r2SCAN+rVV10 run on free-standing ZrO₂ slab (parent phase: polar orthorhombic Pca21, orientation: (111), cation layers: 6), c-polarized, +P face with 1 extra OH⁻ and −P face with 1 extra H⁺, doped 2 Y for Zr with 1 O vacancy per 46 Å² cell, dopants at the −P surface (remark: not checked against measurements; includes a lasting rearrangement of the host; sensitive to the arrangement of H; the k-mesh can miss a band edge) finished: IP of the P+ surface = 6.53 eV, IP (P⁻ surface) = 5.37 eV, Eea (positively polarised face) = 2.50 eV, electron affinity of the negative polar surface = 1.35 eV, calculated VBM–CBM gap (counting any surface states) = 4.02 eV